{"compound": "Ni2In", "space_group": "P-3m1", "method": "rSCAN", "calculated band gap [eV]": 0.0}
{"compound": "XeF2", "space_group": "I4/mmm", "system": "-0.75% uniaxial strain along [001]", "method": "HSE06+D3", "calculated band gap [eV]": 4.8}
{"compound": "AuPd4Fe", "space_group": "Pmmm", "system": "parallel spin alignment", "method": "r²SCAN", "calculated band gap [eV]": 0.0}
{"compound": "PdRbCsSi2", "space_group": "P3m1", "method": "LMBJ", "calculated band gap [eV]": 0.8}
{"compound": "yttrium arsenate", "space_group": "P2_1/c", "method": "r²SCAN", "calculated band gap [eV]": 2.8}
{"compound": "Pt2PdSe6", "space_group": "P-31m", "system": "+2.25% shear strain between [11-20] and [1-100]", "method": "BEEF-vdW", "calculated band gap [eV]": 0.0}
{"compound": "LuMg2SbO6", "space_group": "R3", "system": "constrained to the Mg2ScSbO6 lattice", "method": "LAK", "calculated band gap [eV]": 4.5}
{"compound": "MgB2S4", "space_group": "I4/m", "method": "B3LYP", "calculated band gap [eV]": 3.8}
{"compound": "Nb3TiB2Sn2", "space_group": "P3m1", "system": "constrained to the Nb3TiC2Sn2 lattice", "method": "HSE06", "calculated band gap [eV]": 0.0}
{"compound": "In5Zn2Hf4", "space_group": "P2/m", "method": "PBEsol", "calculated band gap [eV]": 0.0}
{"compound": "GaPdRhTi", "space_group": "F-43m", "system": "constrained to the MnRhPdGa lattice", "method": "r²SCAN", "calculated band gap [eV]": 0.0}
{"compound": "Sb4O2S2TeSe", "space_group": "P-1", "system": "P-1 order with 67% unlike pairs", "method": "LC-ωPBE", "calculated band gap [eV]": 5.6}